Relaxed structures from a DFT study of an O vacancy near the interface of amorphous SiO2 on monolayer MoS2

They can include metastable forms and reference structures, such as a clean host or a free molecule. Learned potentials proposed many of the starting structures, and made any amorphous part.

A reaction's end (H9Mo16O85S32Si41, net moment 1 μB), relaxed in r2SCAN+rVV10:
183
Lattice="12.6898 0 0 0 10.9897 0 0 0 22.2049" pbc="T T T"
S 4.033 0.022 1.51
S 7.252 0.019 1.505
S 2.463 2.771 1.534
S 5.648 2.766 1.528
S 8.832 2.757 1.524
S 11.996 2.756 1.535
S 10.414 5.505 1.546
S 10.41 10.98 1.538
S 0.888 0 1.552
S 0.892 5.514 1.555
S 4.059 5.516 1.57
S 7.232 5.508 1.562
S 2.495 8.238 1.607
S 5.646 8.238 1.598
S 8.813 8.242 1.568
S 11.987 8.236 1.569
Mo 5.645 10.135 3.03
Mo 0.889 1.839 3.096
Mo 4.055 1.849 3.077
Mo 7.243 1.843 3.076
Mo 10.408 1.832 3.088
Mo 2.47 4.583 3.113
Mo 5.647 4.577 3.107
Mo 8.833 4.574 3.095
Mo 11.994 4.587 3.1
Mo 0.885 7.328 3.131
Mo 7.241 7.319 3.144
Mo 10.401 7.326 3.118
Mo 2.478 10.091 3.119
Mo 8.814 10.074 3.099
Mo 11.992 10.077 3.107
Mo 4.072 7.315 3.166
S 4.077 0.028 4.631
S 7.221 0.012 4.633
S 10.395 0 4.638
S 5.651 2.738 4.643
S 8.825 2.739 4.646
S 11.99 2.754 4.637
S 0.884 0.017 4.668
S 2.476 2.743 4.655
S 0.879 5.49 4.678
S 4.057 5.463 4.682
S 7.253 5.464 4.664
S 10.405 5.487 4.66
S 11.984 8.249 4.678
S 2.467 8.263 4.691
S 8.827 8.255 4.676
S 5.666 8.134 4.827
H 5.694 7.125 5.792
O 10.82 1.468 7.174
H 11.769 6.796 7.243
H 4.28 8.887 7.435
H 10.696 0.558 7.464
O 4.488 9.822 7.491
O 10.937 4.024 7.728
H 10.158 8.369 7.733
O 10.986 6.713 7.798
O 9.623 9.18 7.782
O 0.507 2.618 7.88
O 7.137 9.931 8.02
Si 11.561 2.576 8.074
Si 5.64 10.302 8.525
O 5.413 0.907 8.73
Si 10.843 5.338 8.676
O 2.983 1.967 8.796
Si 8.333 9.104 8.752
O 7.913 7.575 9.096
Si 1.44 2.217 9.156
O 9.343 5.387 9.295
Si 4.442 1.935 9.518
O 5.03 3.43 9.51
O 6.547 5.445 9.578
O 11.319 2.265 9.668
O 12.119 5.25 9.69
O 0.798 0.833 9.759
Si 7.992 6.145 9.829
O 5.52 9.515 9.931
O 8.636 9.793 10.181
O 1.264 3.371 10.3
O 1.98 5.832 10.279
Si 5.316 4.751 10.41
O 11.091 10.739 10.428
Si 12.041 1.055 10.479
Si 0.712 4.867 10.609
O 3.829 7.619 10.578
Si 3.428 6.101 10.985
O 9.025 1.22 11.141
O 4.326 1.53 11.08
Si 4.525 8.973 11.065
Si 9.602 10.686 11.076
O 3.383 10.091 11.337
O 8.12 6.119 11.448
O 5.772 4.413 11.942
O 10.6 5.882 11.949
O 12.363 1.465 12.014
Si 3.678 0.491 12.13
O 9.092 3.659 12.168
O 0.313 5.072 12.184
Si 8.539 2.15 12.375
O 6.916 2.167 12.398
Si 9.155 5.277 12.358
O 5.419 8.748 12.405
O 0.696 10.078 12.501
O 3.206 5.991 12.609
O 9.663 10.096 12.589
O 2.304 1.148 12.659
O 12.49 7.627 12.702
Si 11.93 6.115 12.836
Si 0.779 0.667 12.887
Si 6.025 3.321 13.095
O 4.72 0.099 13.314
Si 0.668 8.765 13.44
Si 5.727 9.839 13.576
O 7.248 10.353 13.577
O 9.001 1.358 13.734
O 2.187 8.208 13.652
O 4.646 2.784 13.752
Si 8.803 10.723 13.827
O 8.919 5.594 13.914
Si 2.784 6.732 13.983
O 6.885 3.914 14.344
O 0.398 0.87 14.433
O 11.468 5.955 14.39
O 1.602 5.968 14.822
O 4.115 6.839 14.912
O 0.051 9.261 14.873
Si 9.977 6.048 15.044
O 5.459 9.135 14.994
O 9.332 10.12 15.212
Si 4.081 2.853 15.274
O 2.823 3.825 15.28
O 9.425 7.501 15.492
Si 0.276 10.714 15.573
O 3.623 1.394 15.783
Si 6.793 3.697 15.949
Si 4.775 7.961 15.866
Si 1.782 4.831 15.971
O 5.219 3.462 16.269
O 9.988 5.026 16.294
Si 9.264 8.904 16.274
O 7.618 2.371 16.414
O 1.664 10.689 16.394
O 11.786 0.194 16.528
O 0.495 3.942 16.451
O 7.423 4.94 16.786
O 3.623 8.649 16.769
O 5.904 7.377 16.892
Si 2.68 0.818 16.962
O 7.859 9.081 17.09
O 2.38 5.514 17.32
O 10.52 8.941 17.271
Si 8.905 4.935 17.495
O 9.612 1.112 17.58
O 1.864 2.021 17.661
Si 8.392 2.125 17.831
Si 0.607 3.044 17.827
Si 11.167 0.833 17.867
O 3.614 0.056 18.034
Si 6.662 8.373 17.95
O 11.965 2.21 18.191
Si 3.841 9.445 18.168
O 9.012 3.55 18.32
O 9.207 6.18 18.453
O 5.441 9.305 18.538
H 6.824 0.845 18.83
O 12.662 8.531 18.757
Si 11.144 9.106 18.753
Si 2.093 5.275 18.917
O 7.381 1.613 18.982
O 0.991 4.071 19.018
O 11.25 10.71 19.054
O 2.721 8.868 19.177
O 7.396 7.778 19.264
H 3.995 4.187 19.394
O 1.501 6.594 19.603
Si 8.887 7.226 19.648
Si 1.303 8.196 19.639
O 3.467 4.928 19.698
O 10.087 8.329 19.723
O 8.851 6.533 21.098
O 0.937 8.742 21.11
H 8.056 6.08 21.394
H 1.614 8.679 21.795

A reaction's end (H9Mo16O85S32Si41, net moment 1 μB), relaxed in r2SCAN+rVV10:
183
Lattice="12.6898 0 0 0 10.9897 0 0 0 22.2049" pbc="T T T"
S 2.639 2.616 1.523
S 5.81 2.611 1.524
S 8.983 2.605 1.516
S 12.157 2.61 1.513
S 1.056 5.365 1.519
S 4.224 5.357 1.528
S 7.392 5.352 1.524
S 10.568 5.361 1.513
S 2.645 8.107 1.55
S 5.811 8.108 1.526
S 8.985 8.117 1.526
S 12.144 8.101 1.535
S 10.57 10.846 1.519
S 1.052 10.855 1.53
S 4.221 10.854 1.528
S 7.393 10.852 1.524
Mo 1.054 1.699 3.078
Mo 4.225 1.698 3.08
Mo 7.398 1.695 3.078
Mo 10.57 1.693 3.073
Mo 2.638 4.445 3.084
Mo 5.808 4.44 3.083
Mo 8.986 4.437 3.071
Mo 12.155 4.447 3.066
Mo 1.047 7.188 3.086
Mo 4.23 7.185 3.087
Mo 7.404 7.189 3.073
Mo 10.562 7.188 3.081
Mo 2.639 9.946 3.094
Mo 5.809 9.942 3.085
Mo 8.98 9.936 3.081
Mo 12.155 9.936 3.083
S 2.637 2.612 4.639
S 5.812 2.609 4.639
S 8.988 2.609 4.633
S 12.156 2.623 4.613
S 1.043 5.356 4.639
S 4.225 5.354 4.644
S 7.403 5.355 4.632
S 10.566 5.353 4.624
S 2.637 8.106 4.642
S 5.824 8.1 4.629
S 8.978 8.102 4.638
S 12.149 8.103 4.643
S 10.563 10.849 4.625
S 1.046 10.862 4.645
S 4.225 10.866 4.642
S 7.397 10.857 4.641
H 4.863 8.374 6.932
O 11.008 1.443 7.127
H 11.885 6.793 7.147
O 4.541 9.147 7.404
H 10.739 0.597 7.497
O 11.033 4.037 7.645
O 11.126 6.716 7.735
H 10.194 8.312 7.717
O 9.62 9.097 7.766
O 0.602 2.7 7.912
Si 11.656 2.601 8.041
O 7.098 9.743 7.993
Si 5.544 9.874 8.442
O 5.061 0.421 8.532
Si 10.955 5.343 8.605
Si 8.338 9.011 8.742
O 3.041 2.084 8.853
O 7.918 7.486 9.103
Si 1.494 2.29 9.212
O 5.527 2.856 9.34
O 6.882 5.07 9.316
O 9.5 5.405 9.27
Si 4.493 1.626 9.425
H 4.407 5.083 9.487
O 11.345 2.296 9.625
O 12.12 5.216 9.709
O 0.831 0.886 9.76
Si 8.097 6.032 9.755
O 5.487 9.205 9.911
Si 5.588 4.348 9.961
O 8.641 9.777 10.136
Si 12.049 1.083 10.448
O 1.293 3.426 10.37
O 11.073 10.786 10.377
O 1.767 6.005 10.536
Si 0.629 4.867 10.723
O 3.991 7.292 10.866
O 4.367 1.254 10.992
Si 9.582 10.706 11.031
O 8.972 1.23 11.104
Si 4.589 8.744 11.156
Si 3.176 5.983 11.367
O 8.061 6.03 11.378
O 3.408 9.84 11.403
O 5.626 4.309 11.607
O 12.357 1.469 11.992
O 10.527 5.988 11.996
Si 3.669 0.304 12.095
O 9.099 3.671 12.164
Si 8.505 2.173 12.344
O 0.143 4.971 12.286
O 6.88 2.204 12.371
Si 9.107 5.291 12.359
O 5.54 8.703 12.471
O 0.596 10.055 12.529
O 2.302 1.027 12.555
O 9.66 10.129 12.552
O 12.526 7.582 12.833
Si 0.762 0.649 12.86
Si 5.882 3.362 12.905
Si 11.854 6.113 12.915
O 2.898 6.061 12.964
O 4.686 0.033 13.335
O 4.496 2.837 13.589
Si 0.581 8.812 13.557
Si 5.768 9.838 13.607
O 7.255 10.428 13.56
O 9.004 1.397 13.695
Si 8.813 10.766 13.795
O 8.827 5.618 13.908
O 2.11 8.378 13.928
O 6.67 4.093 14.135
Si 2.663 6.9 14.307
O 0.43 0.926 14.409
O 11.365 5.958 14.457
O 12.573 9.376 14.928
Si 3.918 2.934 15.116
Si 9.859 6.084 15.061
O 4.09 6.95 15.085
O 5.566 9.167 15.053
O 2.666 3.936 15.159
O 1.517 6.202 15.231
O 9.321 10.165 15.189
O 9.315 7.55 15.483
Si 0.177 10.834 15.592
O 3.412 1.509 15.69
Si 6.639 3.828 15.742
Si 4.808 8.083 15.976
O 5.085 3.517 16.088
Si 1.761 4.867 16.115
O 7.529 2.531 16.195
O 9.822 5.081 16.325
Si 9.24 8.962 16.264
O 11.668 0.406 16.476
O 1.528 10.788 16.48
O 0.419 4.064 16.577
O 7.229 5.077 16.599
O 3.646 8.85 16.797
Si 2.563 0.95 16.951
O 5.888 7.527 17.065
O 7.88 9.199 17.146
O 10.545 8.978 17.205
Si 8.642 5.049 17.434
O 9.485 1.312 17.513
O 2.546 5.276 17.482
O 1.759 2.126 17.71
Si 8.182 2.239 17.669
Si 11.024 0.985 17.834
Si 0.506 3.142 17.933
O 3.577 0.255 18
Si 6.663 8.58 18.05
Si 3.839 9.658 18.187
O 11.846 2.322 18.26
O 8.66 3.674 18.284
O 8.905 6.315 18.379
H 6.55 0.866 18.457
O 5.447 9.57 18.561
O 7.104 1.614 18.695
Si 11.108 9.206 18.704
O 12.659 8.738 18.77
Si 2.062 5.287 19.045
O 11.079 10.817 18.981
O 0.893 4.141 19.154
O 2.723 9.054 19.191
O 1.493 6.733 19.433
O 7.367 8.045 19.405
Si 8.824 7.336 19.637
Si 1.311 8.327 19.601
O 10.086 8.367 19.659
H 3.727 4.139 20.004
O 3.293 4.993 20.05
O 8.884 6.568 21.049
O 0.977 8.756 21.119
H 8.156 5.998 21.314
H 1.683 8.653 21.77

A reaction's end (H9Mo16O85S32Si41, net moment 1 μB), relaxed in r2SCAN+rVV10:
183
Lattice="12.6898 0 0 0 10.9897 0 0 0 22.2049" pbc="T T T"
S 2.529 2.716 1.529
S 5.703 2.71 1.527
S 8.877 2.704 1.521
S 12.05 2.709 1.522
S 0.948 5.463 1.529
S 4.115 5.456 1.534
S 7.285 5.45 1.529
S 10.465 5.457 1.523
S 5.702 8.205 1.531
S 8.878 8.214 1.529
S 12.04 8.199 1.538
S 10.462 10.945 1.524
S 0.944 10.954 1.535
S 4.112 10.953 1.531
S 7.285 10.951 1.527
S 2.54 8.205 1.563
Mo 0.945 1.797 3.085
Mo 4.117 1.798 3.082
Mo 7.291 1.794 3.082
Mo 10.462 1.791 3.079
Mo 2.53 4.543 3.091
Mo 5.701 4.538 3.087
Mo 8.879 4.535 3.077
Mo 12.048 4.544 3.078
Mo 0.94 7.287 3.094
Mo 4.125 7.282 3.095
Mo 7.297 7.287 3.077
Mo 10.456 7.286 3.086
Mo 2.531 10.046 3.1
Mo 5.701 10.041 3.088
Mo 8.872 10.034 3.084
Mo 12.047 10.034 3.087
S 2.531 2.71 4.645
S 5.705 2.708 4.643
S 8.879 2.706 4.639
S 12.046 2.717 4.624
S 0.937 5.454 4.649
S 7.295 5.453 4.636
S 10.457 5.451 4.632
S 5.718 8.199 4.634
S 8.87 8.201 4.641
S 12.04 8.203 4.648
S 10.455 10.945 4.628
S 4.118 10.968 4.643
S 7.288 10.956 4.643
S 4.12 5.452 4.65
S 2.532 8.206 4.65
S 0.938 10.96 4.651
H 4.789 8.545 6.98
H 11.894 6.807 7.145
O 10.882 1.477 7.177
O 4.561 9.394 7.37
H 10.767 0.573 7.489
O 10.973 4.048 7.668
O 11.118 6.735 7.71
H 10.209 8.335 7.702
O 9.659 9.136 7.755
O 0.538 2.696 7.884
O 7.154 9.856 7.951
Si 11.596 2.614 8.065
Si 5.609 10.053 8.409
O 5.198 0.622 8.53
Si 10.921 5.377 8.597
Si 8.363 9.091 8.716
O 2.995 2.062 8.764
O 7.908 7.583 9.105
Si 1.469 2.318 9.166
O 9.457 5.477 9.239
O 5.292 3.144 9.297
Si 4.461 1.767 9.387
O 6.775 5.242 9.37
O 11.35 2.324 9.665
O 12.091 5.249 9.698
O 0.839 0.923 9.763
Si 8.075 6.134 9.758
O 5.54 9.349 9.861
O 8.666 9.842 10.114
Si 6.408 3.885 10.21
O 1.316 3.491 10.298
O 11.118 10.793 10.385
Si 12.071 1.107 10.471
O 1.735 6.088 10.49
H 3.894 4.896 10.615
Si 0.633 4.917 10.679
O 3.987 7.412 10.693
O 4.378 1.375 10.956
Si 9.63 10.711 11.038
Si 3.224 6.068 11.145
Si 4.616 8.833 11.063
O 9.043 1.239 11.151
O 3.445 9.934 11.326
O 8.101 6.059 11.384
O 5.839 4.228 11.74
Si 3.721 0.378 12.047
O 12.397 1.468 12.018
O 10.556 5.956 11.986
O 9.117 3.664 12.227
O 0.188 4.984 12.257
Si 8.586 2.143 12.418
Si 9.13 5.293 12.364
O 5.553 8.725 12.386
O 6.965 2.097 12.544
O 0.669 10.05 12.504
O 9.701 10.082 12.537
O 2.35 1.061 12.552
O 3.115 5.98 12.769
O 12.513 7.585 12.794
Si 0.821 0.641 12.859
Si 11.881 6.102 12.902
Si 6.008 3.297 13.061
O 4.767 0.069 13.254
Si 0.655 8.772 13.492
Si 5.801 9.836 13.545
O 7.311 10.373 13.569
O 9.119 1.336 13.74
O 4.596 2.799 13.687
O 2.184 8.263 13.746
Si 8.874 10.708 13.8
O 8.843 5.638 13.905
Si 2.755 6.787 14.116
O 6.782 4.007 14.308
O 0.507 0.878 14.418
O 11.395 5.929 14.445
O 0.022 9.306 14.903
O 1.573 6.069 14.988
O 4.121 6.885 14.992
O 5.524 9.151 14.973
Si 9.893 6.033 15.066
Si 4.007 2.865 15.204
O 2.762 3.863 15.215
O 9.395 10.084 15.176
O 9.357 7.479 15.545
Si 0.262 10.766 15.582
O 3.509 1.418 15.722
Si 6.709 3.733 15.908
Si 4.818 8.029 15.89
Si 1.784 4.844 16.032
O 5.145 3.437 16.22
O 7.58 2.42 16.341
O 9.866 4.986 16.296
Si 9.285 8.912 16.277
O 11.731 0.306 16.457
O 0.472 3.995 16.506
O 1.592 10.73 16.498
O 7.304 4.969 16.781
O 3.671 8.766 16.762
O 5.934 7.468 16.941
Si 2.638 0.877 16.974
O 7.906 9.163 17.121
O 10.578 8.939 17.229
O 2.469 5.414 17.394
Si 8.781 4.947 17.499
O 9.569 1.172 17.56
O 1.852 2.09 17.695
Si 11.126 0.887 17.831
Si 8.307 2.139 17.78
Si 0.576 3.09 17.875
O 3.626 0.155 18.027
Si 6.695 8.476 17.982
O 11.932 2.247 18.209
Si 3.874 9.548 18.168
O 8.863 3.568 18.339
O 9.112 6.202 18.435
O 5.478 9.432 18.544
H 6.703 0.809 18.664
O 0.011 8.587 18.749
Si 11.173 9.13 18.718
O 7.266 1.56 18.87
Si 2.101 5.266 18.984
O 11.232 10.74 18.995
O 0.944 4.11 19.08
O 2.761 8.94 19.169
O 7.413 7.886 19.306
H 3.881 4.079 19.645
O 1.552 6.65 19.572
Si 8.89 7.266 19.638
Si 1.347 8.25 19.621
O 10.121 8.335 19.68
O 3.414 4.892 19.851
O 8.887 6.566 21.086
O 0.982 8.783 21.097
H 8.125 6.048 21.363
H 1.665 8.714 21.776

A reaction's end (H9Mo16O85S32Si41, net moment 1 μB), relaxed in r2SCAN+rVV10 under constraints:
183
Lattice="12.6898 0 0 0 10.9897 0 0 0 22.2049" pbc="T T T"
S 0.749 0.039 1.546
S 3.917 0.04 1.542
S 7.09 0.038 1.541
S 10.267 0.031 1.537
S 2.334 2.795 1.542
S 5.511 2.789 1.54
S 8.684 2.782 1.538
S 11.856 2.787 1.538
S 0.753 5.539 1.549
S 7.096 5.529 1.546
S 10.275 5.531 1.547
S 8.684 8.283 1.545
S 3.922 5.534 1.551
S 2.348 8.278 1.585
S 5.508 8.28 1.551
S 11.849 8.273 1.552
Mo 0.752 1.872 3.098
Mo 3.923 1.876 3.092
Mo 7.097 1.87 3.097
Mo 10.269 1.866 3.095
Mo 2.337 4.619 3.108
Mo 5.509 4.615 3.102
Mo 8.688 4.611 3.098
Mo 11.856 4.619 3.099
Mo 0.746 7.363 3.114
Mo 3.931 7.357 3.115
Mo 7.103 7.364 3.098
Mo 10.264 7.362 3.105
Mo 2.336 10.124 3.111
Mo 5.505 10.119 3.102
Mo 8.676 10.108 3.096
Mo 11.853 10.11 3.1
S 10.257 0.028 4.639
S 11.855 2.79 4.639
S 0.743 0.046 4.664
S 7.093 0.042 4.657
S 3.92 0.058 4.652
S 2.338 2.784 4.658
S 5.51 2.783 4.656
S 8.687 2.779 4.656
S 0.745 5.53 4.669
S 3.927 5.525 4.668
S 7.102 5.529 4.655
S 10.265 5.527 4.656
S 2.339 8.286 4.669
S 5.52 8.28 4.653
S 8.678 8.279 4.66
S 11.847 8.281 4.666
H 4.857 9.003 6.892
O 10.866 1.438 7.167
H 11.863 6.783 7.273
O 4.655 9.802 7.392
H 10.732 0.534 7.473
O 10.989 4.001 7.724
H 10.241 8.333 7.739
O 11.046 6.686 7.774
O 9.711 9.148 7.788
O 0.555 2.583 7.851
O 7.253 9.951 8.031
Si 11.61 2.55 8.063
Si 5.735 10.304 8.483
O 5.461 0.901 8.701
Si 10.894 5.32 8.665
O 3.04 1.97 8.785
Si 8.42 9.084 8.758
Si 1.492 2.202 9.131
O 7.967 7.562 9.087
O 9.393 5.373 9.278
Si 4.5 1.917 9.508
O 5.094 3.409 9.525
O 6.601 5.427 9.581
O 0.864 0.819 9.747
O 11.376 2.241 9.657
O 12.166 5.25 9.683
Si 8.043 6.131 9.82
O 5.568 9.53 9.891
O 8.728 9.746 10.199
O 1.285 3.362 10.262
O 2.032 5.821 10.277
Si 5.373 4.734 10.419
O 11.167 10.722 10.428
Si 12.11 1.042 10.472
O 3.909 7.589 10.535
Si 0.761 4.861 10.598
Si 3.485 6.087 10.978
Si 4.59 8.95 11.02
O 9.089 1.193 11.136
O 4.388 1.479 11.061
Si 9.682 10.664 11.082
O 3.433 10.045 11.326
O 8.182 6.108 11.438
O 10.657 5.873 11.948
O 12.434 1.46 12.006
H 3.037 3.636 11.989
O 5.838 4.405 11.953
Si 3.737 0.444 12.113
O 9.153 3.643 12.152
O 0.365 5.056 12.177
Si 9.212 5.262 12.348
Si 8.599 2.134 12.362
O 6.976 2.152 12.383
O 5.497 8.726 12.355
O 0.737 10.065 12.502
O 2.37 1.114 12.648
O 3.265 6.046 12.605
O 9.754 10.089 12.6
O 12.554 7.61 12.715
Si 11.986 6.1 12.838
Si 0.841 0.653 12.882
Si 6.087 3.3 13.094
O 4.78 0.059 13.299
Si 0.713 8.762 13.454
Si 5.802 9.806 13.536
O 7.317 10.337 13.532
O 9.057 1.349 13.727
O 2.234 8.227 13.693
O 4.711 2.751 13.752
Si 8.864 10.714 13.817
O 8.969 5.572 13.905
Si 2.834 6.747 13.992
O 0.471 0.868 14.43
O 6.944 3.88 14.351
O 11.516 5.937 14.391
O 1.653 5.961 14.812
O 4.162 6.829 14.929
O 0.083 9.266 14.878
Si 10.021 6.034 15.037
O 5.559 9.09 14.954
O 9.369 10.114 15.211
Si 4.129 2.83 15.266
O 2.884 3.822 15.266
O 9.466 7.489 15.478
Si 0.309 10.721 15.574
O 3.643 1.377 15.768
Si 4.843 7.959 15.855
Si 6.841 3.668 15.955
Si 1.837 4.823 15.959
O 5.267 3.424 16.27
O 10.027 5.018 16.293
Si 9.307 8.891 16.263
O 7.671 2.35 16.433
O 0.549 3.933 16.437
O 1.674 10.696 16.435
O 11.795 0.214 16.493
O 3.697 8.691 16.735
O 7.46 4.92 16.788
O 5.95 7.374 16.906
Si 2.714 0.82 16.969
O 7.909 9.071 17.089
O 2.429 5.506 17.312
O 10.57 8.93 17.251
Si 8.943 4.928 17.493
O 9.65 1.098 17.63
O 1.924 2.038 17.672
Si 0.653 3.046 17.82
Si 11.215 0.826 17.863
Si 8.436 2.121 17.857
O 3.661 0.067 18.037
Si 6.711 8.376 17.955
O 12.016 2.202 18.183
Si 3.896 9.457 18.152
O 9.06 3.55 18.329
O 9.237 6.181 18.443
O 5.493 9.316 18.537
O 0.027 8.491 18.703
Si 11.207 9.086 18.727
H 6.852 0.865 18.858
Si 2.142 5.266 18.909
O 7.415 1.629 19.009
O 1.019 4.082 19.01
O 11.337 10.687 19.032
O 2.772 8.86 19.145
O 7.445 7.792 19.273
H 4.038 4.159 19.354
O 1.574 6.59 19.608
Si 8.937 7.229 19.64
Si 1.353 8.189 19.605
O 3.513 4.892 19.683
O 10.149 8.32 19.706
O 8.9 6.537 21.092
O 0.949 8.767 21.055
H 8.103 6.076 21.371
H 1.599 8.706 21.767

A reaction's end (H9Mo16O85S32Si41, net moment 1 μB), relaxed in r2SCAN+rVV10:
183
Lattice="12.6898 0 0 0 10.9897 0 0 0 22.2049" pbc="T T T"
S 2.576 2.695 1.49
S 5.75 2.689 1.49
S 8.923 2.682 1.485
S 12.096 2.688 1.483
S 0.995 5.442 1.488
S 4.162 5.434 1.495
S 7.331 5.428 1.493
S 10.51 5.436 1.484
S 2.585 8.184 1.52
S 5.75 8.184 1.492
S 8.925 8.194 1.492
S 12.085 8.179 1.501
S 0.99 10.933 1.498
S 4.159 10.932 1.493
S 7.333 10.93 1.49
S 10.509 10.925 1.487
Mo 0.992 1.776 3.047
Mo 4.164 1.777 3.045
Mo 7.338 1.772 3.046
Mo 10.509 1.77 3.043
Mo 8.926 4.513 3.041
Mo 12.095 4.523 3.038
Mo 7.344 7.266 3.039
Mo 10.502 7.265 3.048
Mo 8.919 10.013 3.048
Mo 2.577 4.522 3.052
Mo 5.747 4.517 3.05
Mo 0.986 7.266 3.054
Mo 4.17 7.261 3.054
Mo 2.578 10.025 3.06
Mo 5.748 10.02 3.05
Mo 12.093 10.014 3.051
S 2.577 2.689 4.606
S 5.751 2.686 4.606
S 8.927 2.685 4.603
S 12.095 2.699 4.585
S 0.983 5.434 4.609
S 4.165 5.432 4.612
S 7.342 5.433 4.599
S 10.505 5.43 4.594
S 2.578 8.184 4.61
S 5.764 8.177 4.593
S 8.917 8.18 4.605
S 12.088 8.181 4.61
S 0.985 10.939 4.613
S 4.164 10.946 4.606
S 7.335 10.934 4.607
S 10.501 10.925 4.593
H 4.835 8.487 6.871
O 11.019 1.452 7.124
H 11.874 6.78 7.073
O 4.556 9.292 7.316
H 10.759 0.6 7.491
O 11.035 4.043 7.627
O 11.139 6.725 7.693
H 10.201 8.323 7.702
O 9.629 9.108 7.755
O 0.611 2.717 7.899
Si 11.666 2.612 8.035
O 7.115 9.788 7.995
Si 5.554 9.934 8.412
O 5.117 0.49 8.561
Si 10.951 5.361 8.57
Si 8.346 9.032 8.733
O 3.054 2.112 8.857
O 7.904 7.513 9.087
Si 1.506 2.324 9.203
O 9.501 5.442 9.233
O 6.906 5.068 9.326
O 5.497 2.925 9.441
Si 4.497 1.666 9.461
O 11.365 2.313 9.624
O 12.094 5.234 9.696
Si 8.104 6.062 9.741
O 0.856 0.918 9.761
O 5.434 9.173 9.833
Si 5.619 4.416 10.084
O 8.664 9.783 10.133
O 1.299 3.48 10.342
Si 12.071 1.098 10.445
O 11.098 10.798 10.357
O 1.685 6.094 10.557
Si 0.597 4.898 10.711
O 4.029 7.223 10.858
O 4.344 1.222 11.005
Si 9.613 10.708 11.023
O 9.001 1.231 11.11
H 3.599 4.679 11.061
Si 4.601 8.702 11.114
Si 3.091 6.013 11.36
O 8.085 6.073 11.363
O 3.412 9.78 11.406
O 5.801 4.331 11.733
O 12.379 1.459 11.995
O 10.525 5.966 12.003
Si 3.673 0.247 12.099
O 9.065 3.672 12.169
O 0.132 4.952 12.283
O 6.896 2.133 12.42
Si 8.521 2.155 12.359
Si 9.091 5.295 12.354
O 5.598 8.684 12.394
O 0.573 10.025 12.543
O 9.707 10.122 12.54
O 2.312 0.964 12.582
Si 0.762 0.617 12.872
Si 11.842 6.083 12.933
O 12.513 7.552 12.872
Si 5.95 3.318 12.99
O 2.897 6.061 12.959
O 4.712 10.967 13.322
O 7.295 10.399 13.53
O 4.529 2.827 13.63
Si 0.567 8.789 13.582
Si 5.814 9.793 13.559
O 9.043 1.377 13.703
Si 8.85 10.744 13.786
O 8.798 5.63 13.9
O 2.099 8.358 13.947
O 6.749 3.966 14.257
Si 2.658 6.88 14.315
O 0.427 0.901 14.419
O 11.345 5.903 14.468
O 5.628 9.083 14.988
O 12.567 9.358 14.952
Si 3.929 2.9 15.15
Si 9.837 6.044 15.066
O 4.087 6.918 15.087
O 2.693 3.922 15.196
O 1.515 6.169 15.232
O 9.348 10.128 15.176
O 9.325 7.513 15.515
Si 0.171 10.819 15.609
O 3.398 1.469 15.688
Si 6.652 3.725 15.86
Si 4.841 8.054 15.944
Si 1.771 4.849 16.139
O 5.085 3.44 16.16
O 7.524 2.431 16.345
O 9.791 5.019 16.312
Si 9.257 8.94 16.267
O 11.661 0.403 16.485
O 1.515 10.769 16.509
O 0.436 4.035 16.604
O 7.22 4.987 16.714
O 3.699 8.872 16.744
Si 2.568 0.921 16.967
O 5.908 7.5 17.049
O 7.893 9.186 17.137
O 10.557 8.968 17.212
Si 8.67 4.992 17.481
O 2.54 5.291 17.504
O 9.506 1.233 17.635
O 1.789 2.108 17.734
Si 8.223 2.184 17.805
Si 11.064 0.939 17.882
O 3.587 0.225 18.011
Si 0.53 3.114 17.961
Si 6.684 8.55 18.038
Si 3.868 9.629 18.164
O 11.877 2.285 18.296
O 8.742 3.632 18.352
O 8.96 6.274 18.394
O 5.47 9.536 18.559
H 6.611 0.849 18.674
O 0.001 8.629 18.727
Si 11.154 9.15 18.703
O 7.169 1.605 18.882
O 11.186 10.756 19.007
Si 2.092 5.253 19.079
O 2.755 8.982 19.142
O 0.917 4.114 19.181
O 7.398 8.009 19.386
O 1.54 6.686 19.538
Si 8.854 7.307 19.64
Si 1.341 8.286 19.593
O 10.123 8.329 19.663
H 3.785 4.069 19.94
O 3.347 4.917 20.04
O 8.89 6.555 21.061
O 0.984 8.818 21.073
H 8.136 6.026 21.341
H 1.673 8.747 21.745
